Computed values

optB88-vdW//rev-vdW-DF2 predicts that the surface reaction C<sub>2</sub>H<sub>5</sub>* + O* ⟶ C<sub>2</sub>H<sub>4</sub>* + OH* on the Ru(0001) slab (remark: not checked against measurements) has a Δ<sub>r</sub>E for separately adsorbed species of 0.35 eV.